Task: estimate the DFT-PBE result for trigonal AlBNP(11-20) (space group #156) (6.3 Å film).
Answer: E_surf 1.23 J/m^2

Task: estimate the DFT-PBEsol result for the neutral Nb vacancy in trigonal TaNbCN (space group #156) (36-atom cell).
Answer: DOS near E_F (about ±0.4 eV) 0.482 states/eV per atom

Q: What does DFT-PBE give for monoclinic Cs4PdNiSb4(010) (space group #12) (11.3 Å film) (remark: doubtful: it includes the strain energy of another functional's geometry)?
A: The E_surf is 0.20 J/m^2.

Experimentally, Ag (Fm-3m) has a work function of 4.7 eV (clean surface).
Q: What does r2SCAN+D3(BJ) give for 4H-Ag(0001) (space group #194) (11.7 Å film)?
A: The E_vac − E_F is 4.42 eV.

Q: What does DFT-PBE give for orthorhombic K4Sb3 (space group #63)?
A: The volume is 41.5 A^3/atom.

Q: What does DFT-PBE give for a (100) thin film of Y3Ag2 (about 8 Å thick, with Cu for the outermost Ag)?
A: The average distance from each atom to its closest neighbor is 2.890 angstrom, the thickness between the outermost atoms is 6.234 angstrom and the nearest-neighbor distance between a substituted site and the rest of the film is 2.802 angstrom.

Q: What does DFT-PBE give for Al substituting for Si (site 4 of 6) in Sn2Ge3Si3 (space group P1) (1 in 12) (remark: doubtful: it includes the strain energy of another functional's geometry)?
A: The ΔE_sub is -0.06 eV.

Q: What does revPBE give for TaVN2 (space group Cm) (remark: doubtful: it includes the strain energy of another functional's geometry)?
A: The heat of formation is -1.11 eV/atom.